Computed values

compound  symmetry  system  functional  remark  result
orthorhombic Fe3N2  No. 62  (100) face, 5.7 Å thin film  DFT (PBEsol)  doubtful  work function Φ 4.33 eV
tetragonal Hf2WGa2  No. 127  -  DFT-LDA  -  DOS within ~0.2 eV of E_F 0.522 states/eV per atom
MgCu2SiS2Te2  Fmm2  -  PBEsol+D3(BJ)  -  ΔH_f -0.45 eV/atom
orthorhombic K2LiGaAs2  No. 64  (110) face, 4.8 Å thin film  HSE06 hybrid DFT  -  computed energy gap 1.54 eV
orthorhombic Sc3Te4  No. 55  -  DFT (PBEsol)  -  DOS within ~0.4 eV of E_F 0.402 states/eV per atom
CsKZn2As2  P-3m1  (11-20) surface, 6.3 Å film  HSE12  -  computed minimum vertical band gap 1.780 eV
orthorhombic TaW2Mo  No. 71  neutral tungsten-on-tantalum antisite, 36-atom supercell, elemental reference states  r2SCAN meta-GGA  -  defect formation enthalpy ΔH_f 0.35 eV
triclinic CaGe2O5  No. 2  arsenic substituting for germanium (site 3 of 3), 1 in every 8 substituted  r²SCAN+D3(BJ)  doubtful: it includes the strain energy of another functional's geometry  ΔE_sub 3.06 eV
Au4InGa2  -  (10-11) film, about 11 Å thick (on the ordered crystal's own axes), with Al for the outermost Ga  DFT (PBEsol)  -  work function Φ 4.50 eV
CaTi2O4-type magnesium chromite  -  fluorine substituting for oxygen (next to 3 Cr and 2 Mg), 1 in every 24 substituted  r2SCAN meta-GGA  not the ground state; doubtful: the moment doesn't fit the electron count, so bands are partly filled on this k-mesh  total magnetic moment per cell 35.12 μ_B; largest local magnetic moment (spin contribution) 2.522 μ_B
triclinic In4NP2As  No. 1  ruthenium substituting for indium (site 3 of 4), 1 in every 16 substituted  HSE06 hybrid DFT  -  computed E_gap (HOMO-LUMO) 0.000 eV
trigonal Ni6BSi2  No. 157  germanium substituting for silicon, 1 in every 6 substituted  HSE06 hybrid DFT  -  DOS within ~0.4 eV of E_F 0.290 states/eV per atom